formula & space group & case & functional & result \\
\hline
Cu$_2$CdSnTe$_3$S & No. 8 & - & HSE06 with spin-orbit coupling where it matters, averaged at 300 K, over all directions & direction-averaged hole mass from HSE06 0.48 m_0 \\
RuTe$_8$S$_7$O$_{32}$ & No. 1 & - & r2SCAN meta-GGA & E$_f$ -1.02 eV/atom \\
CuHg$_2$BS$_4$ & No. 82 & - & r2SCAN+rVV10 & V/N 18.9 Å³/atom \\
LuMnRu & Imma & (101) surface & RPBE & ΔE$_{ads}$ of undissociated CO at the RPBE level -2.21 eV \\
VO & Pmmn & (010) surface & r2SCAN meta-GGA & H$_2$O adsorption energy ΔE$_{ads}$ in the molecular state from r2SCAN -0.75 eV \\
Rb2CuVS4 & Fddd & - & HSE06 hybrid DFT & calculated minimum vertical gap between the valence and conduction bands 2.59 eV; bandgap calculated with spin–orbit coupling (SOC) 2.32 eV \\
Ta$_3$Te$_2$ & No. 115 & - & r2SCAN+D4 & E$_f$ 0.08 eV/atom \\
BaNi12B6 & R-3m & interstitial N & r2SCAN meta-GGA & N binding energy (one added atom) -0.86 eV; effective volume of one added nitrogen atom 8.5 Å3; net cell magnetic moment change ΔM for one added N atom 0.00 Bohr magnetons \\
Mg$_2$ZnO$_3$ & No. 71 & - & r2SCAN meta-GGA & bulk modulus B 175 GPa \\
SrPr$_7$Nb$_8$O$_{32}$ & No. 5 & - & r2SCAN meta-GGA & E$_f$ -3.31 eV/atom \\
hexagonal InGaO$_3$ & - & - & derived from HSE06, and from the study of self-trapping (r2SCAN+rVV10, with the carrier's self-interaction removed), with any spin-orbit correction & calculated energy gap, corrected for any spin-orbit coupling, minus the depth of the self-trapped hole (STH) state measured from the VBM 1.84 eV \\
rhombohedral Co$_4$NaO$_8$ & R-3m, no. 166 & - & r2SCAN meta-GGA & G-modulus 31 GPa; elastic modulus 80 GPa \\